crystal; space group; system; functional; remark; result
bare α-Al2O3(0001); -; "band of the symmetric Si-C stretch of CH3 bonded to Si (mixed with the Al-O stretch of O bonded to three Al and Si; one mode per cell) at the reacting site after the step SiMe3(NMe2) → SiMe3* + NMe2*, 1.4 nm² cell"; rev-vdW-DF2; "other bonds also changed, which the equation doesn't show; the product may have lower forms"; d_avg of the bonds involved in the stretching mode 1.875 angstrom
oxygen interstitial defect in a-In-Zn-O, In/Zn = 1/3; -; -; DFT-HSE06; "a learned potential made the glass; not checked against measurements, and a related check on crystals missed"; "standard deviation of the (0/-2) charge transition level over sites 0.12 eV; site-to-site standard deviation of the charge transition level ε(0/-2) relative to the VBM 0.14 eV"
HF-adsorbed anatase TiO2(001) (10.9 HF/nm², initially bare); -; 1.28 nm² cell; r²SCAN+rVV10; "a rebuilt layer, which a real surface needn't reach; the starting surface has a lower form"; "E_VBM − E_vac for the upper half of the slab -8.55 eV; E_LUMO − E_vac for the upper half of the slab -5.97 eV"
c-BN; -; defect pair of carbon on the boron site and carbon on the boron site, charge -1, spin 1/2, about C1 symmetry, nucleus: B with 4 N at 1.53 to 1.56 Å, 2.5 Å from the atom with the most spin; PBEsol on HSE06 geometries; "this charge is never the stable one; the sign means little, as η is near 1"; boron-11 quadrupole coupling constant (QCC) 0.35 MHz
the reaction Ti(CH3CH(CH3)O)* → Ti(CH3CH(CH2)O)* + H* on Si/Ti-terminated C54-TiSi2(131) (axes a < b < c); -; -; r²SCAN+rVV10//rev-vdW-DF2; this method puts whole depositions too far uphill; ΔEr (each adsorbed species calculated separately) 0.29 eV
unsaturated bond on a C atom bonded to three Si atoms, close to the interface of SiO2 on the polar faces of 4H-SiC, model 3; -; 0.8 Å into the 4H-SiC from interface 2, the C face, (000-1), of 4H-SiC against SiO2, total charge 0, reaction: C-H → bare C + H on a nearby anion; DFT-r2SCAN; "one path at one site in one model; the end is hardly a minimum; only H's modes are counted, with one too many at the saddle; the same calculation in HSE06 missed its lab check"; "vibrational zero-point term in the forward activation barrier for ¹H -0.003 eV; zero-point vibrational energy (ZPVE) correction to the forward barrier height, deuterium case -0.002 eV; ZPVE correction to the reverse reaction barrier with H -0.016 eV; ZPE(transition state) − ZPE(final state) for deuterium -0.011 eV; ZPE correction to the reaction energy (H) 0.013 eV; zero-point vibrational energy (ZPVE) correction to the energy of reaction, deuterium case 0.009 eV"
HfO2; Pca2_1, No. 29; defect pair of nitrogen on the oxygen site and nitrogen on the oxygen site, charge +1, spin 1/2, on the O site with 3 Hf at a mean 2.10 Å and the O site with 3 Hf at a mean 2.10 Å, about C1 symmetry; DFT-HSE06; the electron may be partly the host's own; "N↑ − N↓ summed over all Hf atoms 0.07 electrons; N↑ − N↓ summed over all N atoms 0.85 electrons; N↑ − N↓ summed over all O atoms 0.08 electrons"
luzonite Ga3AlAs4; P-43m; Sn on Ga's site, an ordered alloy, in the growth that favours it most, with chemical potentials relative to the elements of 0 eV for Sn and -0.75 eV for Ga; r²SCAN with HSE06 band edges; not checked against measurements; "energy of formation for net charge +1 with the electron chemical potential at the VBM -0.54 eV; energy of formation for net charge -1 with the electron chemical potential at the VBM 3.29 eV; formation energy with the Fermi level at midgap 0.30 eV"
clean NiAl(110) surface; -; "F atom (bonded to C; one of 6 alike) of intact adsorbed hexafluoroacetylacetone (enol), coverage 1.08 per nm²"; RPBE ΔSCF on r²SCAN+rVV10 geometries; not checked against measurements; core-level F 1s binding-energy shift (relative to F bonded to C in gaseous Hhfac, a mean over 6 such atoms, after adding the adsorbate-free surface's work function) -2.18 eV
reaction AlH3(N(CH3)3)* → AlH2(N(CH3)3)* + H* on Al-terminated RuAl(100) precovered with 1.9 chd per nm²; -; 1.61 nm² cell, chd: 1,3-cyclohexadiene; r²SCAN+rVV10//rev-vdW-DF2; the same calculation in rev-vdW-DF2 missed its lab check on clean surfaces' barriers; "activation energy from the adsorbed reactant 0.87 eV; transition-state level on the energy profile, with the gas-phase reactant as zero -1.65 eV"
adsorbed CH3N(CH3)CH2C(CH3)O → adsorbed CH3N(CH3)CHC(CH3)O + adsorbed H on η2-CuAl(001) with Al/Cu termination, lattice axes labelled so that b < c < a; -; -; optB88-vdW//rev-vdW-DF2; "the same calculation in rev-vdW-DF2 missed its lab check; a much lower path may exist"; "activation energy from the adsorbed reactant 1.37 eV; transition-state level on the energy profile, with the gas-phase reactant as zero -1.64 eV"
Zr solute at the Σ19 (116)/[1-10] symmetrical tilt grain boundary of bcc Mo; -; one solute atom per 0.61 nm²; DFT-r2SCAN; this method missed its lab check; impurity segregation energy from substitutional solution in bulk molybdenum, energetically most favourable site (negative if bound) -1.42 eV
amorphous In-Zn oxide (In:Zn = 5:1); -; O atom (bonded to 3 In at 2.12 to 2.16 Å), defect-free, quenched sample 3; LAK on r²SCAN geometries; "such values missed their lab check; a learned potential made the glass"; ¹⁷O quadrupole coupling C_Q (eQV_zz/h) 2.34 MHz
2H-AlN; -; defect pair of lithium on the aluminum site and germanium on the aluminum site, charge 0, spin 1/2, about Cs symmetry, nucleus: N with 3 Al at 1.89 Å and 1 Li at 2.33 Å, with the most spin; DFT-HSE06; -; p-orbital spin population in the atom's PAW sphere 0.490 electrons
one added water molecule, intact or split into two hydroxyls, in amorphous Ga-Zn oxide (Ga:Zn = 5:1); -; mean over sites beside voids; DFT-HSE06; "a learned potential made the glass; not checked against measurements, and a related check on crystals missed"; dissociation energy ΔE_diss (intact molecule → two hydroxyls) -0.01 eV
protonolysis reaction InCl3 + HN(CH3)2 → In(N(CH3)2)Cl2 + HCl in the gas phase; -; -; PBE0-D3(BJ)//ωB97X-D3(BJ); -; enthalpy change of the reaction at 298 K 88.2 kJ/mol